Calculations on holes in Zn4InGaO7 [P63/mmc] with HSE06 + SOC yield a thermoelectric power at 600 K and a carrier density of 1e+18 cm⁻³ of 745 μV/K, a thermoelectric power at 600 K and a carrier density of 1e+19 cm⁻³ of 546 μV/K, a thermoelectric power at 600 K and a carrier density of 1e+20 cm⁻³ of 348 μV/K and a thermoelectric power at 600 K and a carrier density of 1e+21 cm⁻³ of 152 μV/K.
With r²SCAN, we obtain for Pd5AuIn2 [Pbam] an electric field gradient V_zz at Au of -12.5 ×10²¹ V/m², an asymmetry parameter of the electric field gradient at Au of 0.18, a magnitude of C_Q(Au) of 166 MHz and a highest Au NQR frequency of 83.3 MHz.